BeZn₄S₃Te₂ (No. 160) was studied in PBEsol, where its lowest ω_opt(Γ) (< 0 if imaginary) equals 33.05 cm^-1.
a (1 0 0)-oriented GeO₂ surface (No. 62) (film 7.2 angstroms in thickness) was studied in PBEsol+D3 (remark: doubtful: it includes the strain energy of another functional's geometry), where its surface energy σ equals 1.26 J m-2.
NaO3Cl (P213) was studied in HSE06 (remark: doubtful), where its formation enthalpy equals -0.63 eV per atom. In the lab, it shows a formation enthalpy of -350 kJ/mol (298 K).
The point defect Au_Cu in kaliochalcite (KH₃Cu₂S₂O₁₀) (site fraction 1/4) was studied in HSE06 (remark: doubtful: a missing or small moment may come from starting with too little spin, or none), where its net μ_spin per cell equals 2 Bohr magnetons.
Zn substituting for Co in MnCo2Sn (Fm-3m) (1 in 16) was studied in r2SCAN, where its unit-cell edge length a equals 5.993 angstrom, its ⟨d⟩ from the doped site to its 8 NNs equals 2.678 angstrom and its volume change per atom equals 2.165 %.
Within r2SCAN, a neutral Hf-on-Ti antisite (14-fold site) in HfTi4N (P-1) (36-atom cell) is found to have a density of electronic states g(E) within roughly 0.4 eV on either side of the Fermi level of 0.815 states/eV per atom.
Within AK13, Ca7CuPt2O12 (C2) is found to have a largest local spin magnetic moment μ_spin of 0.577 Bohr magnetons.
Within r2SCAN, La3MnInS7 (P63) (remark: not the ground state) is found to have an electron effective mass m* of 1.76 m0.